Calculated properties

(1 1 1)-oriented cubic CSb2Ti6 surface [Fm-3m], 19.1 Å film; DFT-LDA; WF 3.80 eV
tetragonal Nb3Te2 [I4/mmm], two-dimensional structure, 1 layer; r2SCAN+rVV10; calculated electronic band gap 0.00 eV
(1 0 0)-oriented matlockite-type BaFI surface [P4/nmm], 6.9 Å film; DFT (PBEsol); calculated electronic band gap 3.25 eV
monoclinic BBaNaO3 [C2/m]; HSE06 hybrid DFT; calculated widest DOS gap near the Fermi level EF 5.480 eV; calculated E_LUMO − E_HOMO 5.480 eV
CuAsO4 [I-4], Zn substituting for Cu, 1 in 4; PBEsol+DMFT; maximum PM-phase persistent d-shell moment 0.028 μ_B; largest instantaneous d-electron local moment 0.825 μ_B
Mg2YAg [F-43m], neutral Y-on-Mg antisite (next to 4 Mg and 4 Y), 32-atom cell; HSE06 hybrid DFT; density of states N(E) averaged over approximately EF ± 0.4 eV 0.426 states/eV per atom
InGaSe2 [Imm2], sheet, 1 layer; HSE06+D3; cleaving energy 0.20 J/m²
monoclinic PdY [P21/m]; r2SCAN meta-GGA; volume per atom 22.4 A^3/atom
Ca2VO3 [Immm], neutral O vacancy (site 2 of 2), 36-atom cell; r2SCAN meta-GGA; net spin magnetisation per cell 0.000 μ_B; highest spin moment of any atom 2.377 μ_B
(10-10)-oriented trigonal Co2CuNi2 surface [P-3m1], 4.3 Å film; PET-OMat-S (machine-learned potential); γ_surf 2.52 J/m²
rhombohedral O11PbTa2V2 [R-3m]; rSCAN; strong-absorption onset (α = 10 μm⁻¹) 3.766 eV; reflectivity at 589 nm 15.59 %; index of refraction n for 589 nm light 2.305; absorption index k at 589 nm 0.000; index of refraction n for 193 nm light 1.993; absorption index k at 193 nm 1.448
monoclinic InN2Sc [C2/c], Si-for-N substitution (Si_N) (next to 3 In and 3 Sc), 1 in 16; DFT (PBEsol) (remark: doubtful); net spin magnetisation per cell 0.238 μ_B; highest spin moment of any atom 0.057 μ_B
(10-11)-oriented rhombohedral Ag4Se5Sn2 surface [R-3m], 3.6 Å film; SCAN+rVV10; calculated electronic band gap 0.00 eV
orthorhombic CdPbRb2 [Cmcm]; EV93; conduction-band effective mass 0.22 mₑ
(10-10)-oriented hexagonal AsCrPd surface [P-62m], 5.6 Å film; r2SCAN meta-GGA; net magnetization 1.30 μB per atom
Y5PtSe4 [Fmmm]; BEEF-vdW; density of states N(E) averaged over approximately EF ± 0.4 eV 0.567 states/eV per atom
monoclinic AsB7P4Sb2 [Cm], neutral B vacancy (V_B) (site 7 of 7), 42-atom cell, from the pure elements; BLYP (remark: doubtful: it includes the strain energy of another functional's geometry); ΔEf 1.52 eV
(1 0 0)-oriented tetragonal MnPdSi2Y surface [I-4m2], 8.0 Å film; HSE06 hybrid DFT; calculated electronic band gap 0.00 eV
monoclinic Al4As3P [Pm], neutral Al vacancy (V_Al) (site 3 of 4), 32-atom cell; MS-PBEl; net spin magnetisation per cell 3 μ_B; highest spin moment of any atom 0.279 μ_B
(1 0 0)-oriented tetragonal InPr2Pt2 surface [P4/mbm], 3.9 Å film; PBEsol+SOC; WF 2.37 eV
cubic AuInLaSr [F-43m], neutral La-on-In antisite (La_In), 32-atom cell; r2SCAN meta-GGA; density of states N(E) averaged over approximately EF ± 0.4 eV 0.660 states/eV per atom
(1 1 0)-oriented monoclinic CaI4Li2 surface [C2/m], 13.0 Å film; LAK; calculated electronic band gap 4.33 eV
monoclinic S4TaTe2W2 [Cm]; DFT-LDA; density of states N(E) averaged over approximately EF ± 0.4 eV 0.366 states/eV per atom
monoclinic Al4As2CdP2S [Pm]; r2SCAN meta-GGA; volume per atom 22.2 A^3/atom
trigonal Cs3FH2 [P-3m1], neutral Cs self-interstitial (Cs_i), 24-atom cell, from the pure elements; r2SCAN+D3(BJ)-ATM; ΔEf 2.86 eV
orthorhombic AuIn2Yb [Cmcm]; DFT (PBEsol); bulk elastic modulus 72 GPa
(1 1 0)-oriented orthorhombic S3SnTeW surface [Imm2], 10.5 Å film; HSE06 hybrid DFT (remark: doubtful: this k-mesh is coarse for a metal); WF 5.17 eV
(1 0 0)-oriented monoclinic HfN4Sc5 surface [C2/m], 20.2 Å film; r2SCAN meta-GGA; density of states N(E) averaged over approximately EF ± 0.2 eV 0.443 states/eV per atom
(1 0 0)-oriented monoclinic SbSeTe surface [C2/m], 6.3 Å film; r2SCAN meta-GGA; WF 5.41 eV
tetragonal Ga2S2Se [I41md], Sn-for-Ga substitution (Sn_Ga), 1 in 12; DFT-LDA (remark: doubtful: it includes the strain energy of another functional's geometry); ΔE_sub 1.88 eV
cubic AgCo4Ta [F-43m], Cu-for-Ag substitution (Cu_Ag), 1 in 4; DFT (PBEsol); a-axis lattice constant 6.602 Å; doped-site bond distance d_avg, averaged over the 16 nearest neighbours 2.732 Å; per-atom volume change ΔV/V0 -1.238 %
monoclinic C3HfTi5 [C2/m], Mo-for-Hf substitution (Mo_Hf), 1 in 4; HSEsol; density of states N(E) averaged over approximately EF ± 0.4 eV 0.421 states/eV per atom